We ran HSE06 on KTlS in P2$_{1}$/m, monoclinic and found that its calculated electronic band gap is 2.21 eV. We ran HSE06 on U2BiN2 in I4/mmm and found that its calculated electronic band gap is 0.00 eV. When a TaNb$_{2}$Mo$_{5}$(100) slab in I4/mmm, tetragonal (thickness t = 11.2 Å) is calculated with r2SCAN+SOC, the calculated electronic band gap is 0.00 eV. When the (100) surface of VW2GeSi5 in Fmm2 (4.5 Å film) is calculated with HSE06, the calculated electronic band gap is 0.00 eV. We ran HSE06 on Cs4AlGa3H8 in Cm and found that its calculated electronic band gap is 1.55 eV. When the (100) surface of MgLu2Ge2 in P4/mbm (14.1 Å film) is calculated with HSE06, the calculated electronic band gap is 0.00 eV. When ZrGaSe in P4/nmm, tetragonal is calculated with HISS, the calculated electronic band gap is 0.00 eV. We ran r2SCAN+D3(BJ) on SrAu$_{2}$Zn$_{2}$ in I4/mmm, tetragonal and found that its calculated electronic band gap is 0.00 eV. We ran BLYP on a VB$_{3}$(001) slab in C2/m, monoclinic (thickness t = 5.5 Å) and found that its calculated electronic band gap is 0.00 eV. When IrSbP in P21/c is calculated with WC, the calculated electronic band gap is 0.97 eV. When a Sc$_{2}$Se(100) slab in Pnma, orthorhombic (thickness t = 10.8 Å) is calculated with r2SCAN+D3(BJ)-ATM, the calculated electronic band gap is 0.00 eV. When the (100) surface of YBiSe in P4/nmm (10.6 Å film) is calculated with HSE06, the calculated electronic band gap is 0.00 eV. When the (100) surface of IrIn5 in I4/mcm (3.5 Å film) is calculated with r2SCAN, the calculated electronic band gap is 0.00 eV. When an atomically thin sheet of Hf$_{3}$Zr$_{2}$S$_{5}$Se$_{5}$ in Cm, monoclinic (1L nanosheet) is calculated with rev-vdW-DF2, the calculated electronic band gap is 0.62 eV. We ran PBEsol on TiMnRhGe in F-43m and found that its calculated electronic band gap is 0.17 eV. When a Sc$_{2}$Ag$_{2}$Al(100) slab in Cmmm, orthorhombic (thickness t = 8.8 Å) is calculated with PBEsol, the calculated electronic band gap is 0.00 eV. When a RuCu$_{5}$(100) slab in C2/m, monoclinic (thickness t = 15.4 Å) is calculated with HSE06, the calculated electronic band gap is 0.00 eV. We ran HSEsol on NbV$_{2}$W$_{9}$ in Immm, orthorhombic and found that its calculated electronic band gap is 0.00 eV. We ran HSE06 on a FeZn$_{2}$(001) slab in Cmcm, orthorhombic (thickness t = 8.4 Å) and found that its calculated electronic band gap is 0.00 eV. When the (100) surface of Nb4Ru in C2/m (12.9 Å film) is calculated with WC, the calculated electronic band gap is 0.00 eV. We ran PBEsol+DMFT on an atomically thin sheet of ZrVTe$_{4}$ in P2/m, monoclinic (2 layers thick) and found that its calculated electronic band gap is 0.00 eV. We ran HISS on a GaAlNAs(100) slab in Pmn2$_{1}$, orthorhombic (thickness t = 6.9 Å) and found that its calculated electronic band gap is 2.43 eV. We ran r2SCAN+rVV10 on Ta6W5Al in Immm and found that its calculated electronic band gap is 0.00 eV. When a sheet of PtPdSe4 in C2/m (2 layers) is calculated with r2SCAN+D3(BJ), the calculated electronic band gap is 0.00 eV. We ran BEEF-vdW on Ta$_{14}$SiGe in Cmmm, orthorhombic and found that its calculated electronic band gap is 0.00 eV. We ran PBEsol on a MgZn$_{2}$SSe$_{2}$(11-20) slab in P3m1, trigonal (thickness t = 6.0 Å) and found that its calculated electronic band gap is 2.28 eV. When a CaTiF$_{6}$(100) slab in C2/m, monoclinic (thickness t = 12.3 Å) is calculated with HISS, the calculated electronic band gap is 7.86 eV. We ran HSE12 on a Ti$_{5}$Ru$_{4}$Rh(110) slab in P4/mmm, tetragonal (thickness t = 4.3 Å) and found that its calculated electronic band gap is 0.00 eV. When Hf$_{5}$ZrS$_{2}$Se$_{10}$ in P1, triclinic is calculated with HSE06+D3, the calculated electronic band gap is 1.23 eV. When the (001) surface of TiPd4 in I4/m (3.8 Å film) is calculated with HSE06, the calculated electronic band gap is 0.00 eV. When Nb5Ru6Pd in Immm is calculated with HSE06, the calculated electronic band gap is 0.00 eV. When a CaAuP(11-20) slab in P6$_{3}$/mmc, hexagonal (thickness t = 8.5 Å) is calculated with mBEEF, the calculated electronic band gap is 1.09 eV.